Simulation summary

Crystal  Space group  Method  S K-edge XANES first-peak cross section (BSE) [Mb]
ordered GeTe0.75S0.25  Pmn21  the Bethe-Salpeter equation for an X-ray absorption spectrum (on r2SCAN's bands)  0.40
HgAg2GeSe2S2  C2  the Bethe-Salpeter equation for an X-ray absorption spectrum (on r2SCAN's bands)  0.20